DFT results

We ran PBE0-D3(BJ)//ωB97X-D3(BJ) on the gas-phase dissociative ionization e⁻ + AlH2(SMe) → AlH2 + SMe⁺ (rearranged) + 2 e⁻ (remark: not checked against measurements) and found that its 0 K thermochemical limit for the reaction is 11.76 eV.
When a 3-atom Mn cluster on monolayer MoTe2 (lowest form found, unreacted with the surface) is calculated with PBEsol (remark: the same calculation in r2SCAN+rVV10 missed its lab check; an atom lies within the surface; includes the cost of raising sunken adatoms to the surface; rests on an intact structure that is metastable against reacting with the surface), the cluster binding energy per atom vs. separated adatoms on the surface (positive = bound) is -1.05 eV.
We ran HSE06 ΔSCF on r2SCAN+rVV10 geometries on a surface Si atom (bonded to 3 O, and to N of the adsorbate; 1.4 Å below the adsorbate-free surface's top heavy atom) beside reacted Mo(NMe2)4 (inserted into a surface Si-O bond) on F/a-SiO2 at 4.1 F atoms nm⁻² (coverage = 0.69/nm2) (remark: its lab check passed, but had no case like this; one small patch, and a learned potential made the glass; the surface is metastable, as it has a lower form; other products may be lower) and found that its Si 2p3/2 core ionization energy (relative to the vacuum level of the surface with no adsorbate, calibrated using one experimental peak) is 109.17 eV and its Si 2p3/2 core-level shift with respect to the substrate line is -0.40 eV.
When the gas-phase protolysis transition state [HfI4···(CH3)2NNH2]‡ leading to Hf(CH3N(CH3)NH)I3 + HI (step 2 of 2 on the singlet surface) is calculated with ωB97X-D3(BJ), the imaginary frequency magnitude is 552 cm^-1 and the Hirshfeld charge of the first reactant fragment is -0.27 e.
When the short-circuited Pt/BaTiO3/Pt heterostructure (tetragonal P4mm film, all layers (001)-oriented) (17 cation monolayers, TiO2 terminal planes, fcc Pt electrodes at the film's in-plane lattice, atomically sharp monodomain model, top-interface terminating cations all swapped for Hf, P↑ (toward the top interface)) is calculated with HSE06 band edges on the r2SCAN+rVV10 line-up (remark: this method missed its lab check), the electron injection barrier at the electrode from which the polarization points away is 0.75 eV, the conduction-band offset from the electrode Fermi level (P toward the interface) is 1.02 eV, the Schottky barrier for holes Φ_Bp (P away from the contact) is 2.59 eV and the hole Schottky barrier height with polarization pointing toward the interface is 2.32 eV.
When an H atom (neighbours Ga at 1.61 Å (which has 3 O), In at 2.32 Å (5 O); nearest O at 2.54 and 2.80 Å) at an O vacancy holding two H (charge 0; as two H on metals; the missing O was bonded to 1 In and 2 Ga; nearest metals Ga at 1.8 Å, In at 2.2 Å, Ga at 2.4 Å, Ga at 3.4 Å and Ga at 3.8 Å) in amorphous In-Ga-Zn oxide (In:Ga:Zn = 2:3:1) is calculated with HSE06 on r2SCAN geometries (remark: such values missed their lab check, which had only other elements; a learned potential made the glass), the C_Q (e²qQ/h) of ²H is 0.071 MHz and the EFG asymmetry parameter η is 0.26.
We ran r²SCAN on polar orthorhombic (Pca21) HfO2 with Gd on 12.5% of the cation sites and compensating vacancies on 3.12% of the O sites (film orientation (111), biaxial strain -2%, one Hf28Gd4O62 SQS, switching path: uniform, polar ↔ spacer layer swap) (remark: not checked against measurements; includes an atom's hop to another site) and found that its transition-state energy for polarization switching, relative to the initial polar state is 63.0 meV per formula unit, its total energy change on polarization reversal with the dopant configuration frozen is 50.6 meV per formula unit and its c-axis spontaneous polarization, half the polarization change on switching is 44.2 μC/cm².
We ran r²SCAN on an O atom (bonded to 3 In at 2.06 to 2.11 Å) in amorphous multicomponent oxide with In, Ga and Zn cations in a mole ratio of 4:1:1 (pristine, quenched model 5) (remark: such values missed their lab check; a learned potential made the glass) and found that its C_Q (e²qQ/h) of ¹⁷O is 5.41 MHz and its EFG asymmetry parameter η is 0.47.